First-principles data

| compound | space group | case | method | mean outward shift of the defect site's first shell of neighbours [Å] | largest shift of a host atom [Å] |
|---|---|---|---|---|---|
| diantimony tritelluride | R$\bar{3}$m | neutral missing tellurium atom (v$_\text{Te}$) (6-fold site), 35-atom supercell | PBE+D3(BJ) | -0.142 | 0.168 |
| CoNiSi4 | R-3m | neutral Co-on-Ni antisite, 24-atom cell | PBEsol | -0.027 | 0.029 |
| TaMoS$_4$ | P$\bar{3}$m1 | neutral missing sulfur atom (v$_\text{S}$) (site 1 of 4), 36-atom supercell | PBE+D3(BJ) | 0.164 | 0.371 |
| NbVGa6 | C2/m | neutral Ga vacancy (next to 8 Ga, 3 Nb and 1 V), 24-atom cell | PBEsol | -0.080 | 0.188 |
| niobium(IV) sulfide | P6$_3$/mmc | neutral missing niobium atom (v$_\text{Nb}$), 24-atom supercell | PBE+D3(BJ) | 0.011 | 0.062 |
| ordered Cd$_{0.5}$Zn$_{0.5}$S$_{0.75}$Se$_{0.25}$ | Pmm2 | neutral missing sulfur atom (v$_\text{S}$) (next to 2 Cd and 2 Zn), 32-atom supercell | LDA | -0.220 | 0.636 |
| BiSb$_3$Te$_6$ | Cm | neutral missing tellurium atom (v$_\text{Te}$) (site 4 of 6), 30-atom supercell | PBE+D3(BJ) | -0.150 | 0.161 |
| Al$_3$P$_2$As | P3m1 | neutral phosphorus-on-aluminum antisite defect (P$_\text{Al}$) (next to 4 P), 24-atom supercell | PBE | -0.001 | 0.080 |
| Rb$_2$PdAgF$_6$ | I4/mmm | neutral missing rubidium atom (v$_\text{Rb}$), 30-atom supercell | PBEsol | 0.066 | 0.119 |
| KH$_2$PO$_3$S | Cm | neutral missing hydrogen atom (v$_\text{H}$), 32-atom supercell | r2SCAN | 0.238 | 0.372 |
| Cr3Si-type Nb$_3$Rh | - | neutral missing niobium atom (v$_\text{Nb}$), 32-atom supercell | PBEsol | -0.027 | 0.168 |
| B2 AuZn | - | neutral missing gold atom (v$_\text{Au}$), 32-atom supercell | r2SCAN | -0.078 | 0.078 |
| sulvanite-type copper niobium sulfide | - | neutral missing sulfur atom (v$_\text{S}$), 32-atom supercell | PBEsol | 0.001 | 0.124 |
| sulvanite-type Cu3TaS4 | P-43m | neutral Ta vacancy, 32-atom cell | r2SCAN | -0.112 | 0.203 |
| WGe2 | I4/mmm | neutral Ge vacancy, 27-atom cell | PBE | -0.037 | 0.374 |
| Ta$_2$VC$_3$ | P$\bar{3}$m1 | neutral missing vanadium atom (Va$_\text{V}$), 24-atom supercell | PBE | 0.044 | 0.100 |
| CrVS4 | P-6m2 | neutral S vacancy (next to 3 V), 24-atom cell | PBE+D3(BJ) | 0.169 | 0.426 |
| ordered Cd$_{0.75}$Hg$_{0.25}$Se$_{0.5}$Te$_{0.5}$ | P3m1 | neutral missing cadmium atom (v$_\text{Cd}$) (site 3 of 3), 32-atom supercell | PBEsol | -0.184 | 0.369 |
| Hf$_2$CN | P2/m | neutral missing hafnium atom (v$_\text{Hf}$) (site 1 of 4), 24-atom supercell | r2SCAN | 0.106 | 0.128 |
| Fe$_4$RhCo$_3$ | P4/mmm | neutral missing cobalt atom (v$_\text{Co}$) (site 3 of 3), 32-atom supercell | PBEsol | -0.071 | 0.071 |
| Zn2SiO4 | I-42d | neutral Zn vacancy, 28-atom cell | PBEsol | 0.095 | 0.110 |
| ordered Ga$_{0.2}$Al$_{0.8}$As | Imm2 | neutral missing aluminum atom (v$_\text{Al}$) (site 1 of 2), 30-atom supercell | PBE | -0.180 | 0.255 |
| ZrSnS3Se | P3m1 | neutral Se vacancy, 24-atom cell | PBE+D3(BJ) | 0.052 | 0.056 |
| YB6 | Pm-3m | neutral Y vacancy, 28-atom cell | r2SCAN | -0.011 | 0.013 |
| WMoN2 | Cm | neutral W-on-Mo antisite (site 2 of 2), 24-atom cell | PBEsol | -0.022 | 0.024 |
| Ga$_2$S$_2$Te | I4$_1$md | neutral missing tellurium atom (v$_\text{Te}$), 30-atom supercell | PBEsol | 0.229 | 1.388 |
| HfSn$_3$S$_8$ | P1 | neutral missing sulfur atom (v$_\text{S}$) (site 2 of 8), 24-atom supercell | PBE+D3(BJ) | -0.075 | 1.196 |
| HfNbAlC | P$\bar{3}$m1 | neutral missing carbon atom (v$_\text{C}$) (next to 6 Nb), 32-atom supercell | r2SCAN | 0.019 | 0.020 |
| InGaAlAs$_3$ | P3m1 | neutral aluminum-on-arsenic antisite defect (Al$_\text{As}$) (next to 3 Al and 1 Ga), 24-atom supercell | PBE | 0.073 | 0.117 |
| Ti$_2$Si$_3$C$_5$ | R3m | neutral missing titanium atom (v$_\text{Ti}$) (site 1 of 2), 40-atom supercell | PBEsol | 0.080 | 0.183 |
| ordered Sr$_{0.6}$Ca$_{0.4}$O | C2/m | neutral missing oxygen atom (v$_\text{O}$) (next to 1 Ca and 5 Sr), 30-atom supercell | LDA | 0.056 | 0.095 |
| Cd$_6$Se$_5$Te | P3m1 | neutral missing selenium atom (v$_\text{Se}$) (site 2 of 5), 36-atom supercell | PBEsol | -0.459 | 1.002 |